{"compound": "aqueous WO2(OH)-OWO2OH + H3PO4 reaction (W–O cleavage, WO3 cluster model)", "system": "4 further explicit waters, etchant at 1 mol/L, a path on which the metal first binds the new group", "method": "LC-ωPBE-D3(BJ)/SMD//B3LYP-D4", "remark": "this method missed its lab check; includes the metal's uptake of water; the metal may hold too few waters; forms with a further bridge, which can be much lower, were left out", "ΔG(isolated reactants → W–O cleavage TS4) at 25 °C [kJ/mol]": -16.4, "free energy of the product complex with respect to the isolated reactants at 25 °C [kJ/mol]": -40.1}
{"compound": "Si–N bond cleavage in the silicon oxynitride cluster model Si(OSiH3)(NH2)2-NHSiH3 by H2F3⁻ in aqueous solution", "system": "3 further explicit waters, etchant at 1 mol/L, associative path", "method": "PBE0-D3(BJ)/SMD//B3LYP-D4", "remark": "this method missed its lab check; in ωB97M-V/SMD it lies below a neighboring minimum, so is no barrier from that side", "Gibbs free energy of the fourth transition state (H transfer) relative to the separated reactants at 25 °C [kJ/mol]": -43.1}
{"compound": "the aqueous cleavage of the Zr-O bond of Zr(OH)F2-OZr(OH)3 (a cluster model of ZrO2) by H2O2 (keeping its O-O bond)", "system": "3 further explicit waters, etchant at 1 mol/L, a path on which the metal first binds the new group", "method": "ωB97M-V/SMD//B3LYP-D4", "remark": "this method missed its lab check; includes the metal's uptake of water; the metal may hold too few waters; forms with a further bridge, which can be much lower, were left out", "ΔG(isolated reactants → Zr–O cleavage TS4) at 25 °C [kJ/mol]": -61.2, "free energy of the product complex with respect to the isolated reactants at 25 °C [kJ/mol]": -88.1}
{"compound": "splitting in aqueous solution, by the F⁻ anion with the NH4⁺ cation, of the Si–N bond in the Si(OH)F2-NHSiH3 cluster used to model silicon nitride", "system": "3 further explicit waters, etchant at 1 mol/L, its parts already together, associative path", "method": "LC-ωPBE-D3(BJ)/SMD//B3LYP-D4", "remark": "this method missed its lab check", "ΔG(isolated reactants → Si–N cleavage TS4) at 25 °C [kJ/mol]": 22.7, "free energy of the product complex with respect to the isolated reactants at 25 °C [kJ/mol]": -25.6}
{"compound": "the aqueous cleavage of the Zr-O bond of Zr(OH)3-OZr(OH)3 (a cluster model of ZrO2) by two HF", "system": "3 further explicit waters, etchant at 1 mol/L, its parts already together, a path on which the metal first binds the new group", "method": "PBE0-D3(BJ)/SMD//B3LYP-D4", "remark": "this method missed its lab check; includes the metal's uptake of water; the metal may hold too few waters; forms with a further bridge, which can be much lower, were left out", "relative Gibbs energy of TS4 (2 H transfers, 25 °C, separated reactants taken as zero) [kJ/mol]": -100.4, "ΔG(INT4) vs. separated reactants, bond intact and a new non-water ligand on the metal, 25 °C [kJ/mol]": -107.5, "relative free energy ΔG of the Zr–O bond-breaking transition state TS5 at 25 °C (separated reactants taken as zero) [kJ/mol]": -103.5, "free energy of the product complex with respect to the isolated reactants at 25 °C [kJ/mol]": -127.9}
{"compound": "aqueous cleavage of the Si-Si bond of SiH(NH2)2-SiH3 (a cluster model of silicon-rich nitride) by HF", "system": "3 further explicit waters, etchant at 1 mol/L, associative path", "method": "ωB97M-V/SMD//B3LYP-D4", "remark": "this method missed its lab check", "Gibbs energy of the fourth transition state relative to the separated reactants (Si-Si breaks, 25 °C) [kJ/mol]": -21.1, "Gibbs energy of the fourth intermediate relative to the separated reactants, with the bond broken and a new group on the center, 25 °C [kJ/mol]": -49.6, "ΔG (separated reactants → TS5, H transfer, T = 25 °C) [kJ/mol]": -43.7, "free energy of the product complex with respect to the isolated reactants at 25 °C [kJ/mol]": -181.7}
{"compound": "aqueous cleavage of the Ti-N bond of Ti(NH2)3-NHTi(NH2)3 (a cluster model of a nitrogen-rich nitride of Ti) by H2O2 (keeping its O-O bond)", "system": "3 further explicit waters, etchant at 1 mol/L, a path on which the metal first binds the new group", "method": "r²SCAN-D4/SMD//B3LYP-D4", "remark": "this method missed its lab check; includes the metal's uptake of water; the metal may hold too few waters; forms with a further bridge, which can be much lower, were left out", "ΔG(isolated reactants → Ti–N cleavage TS4) at 25 °C [kJ/mol]": -455.6}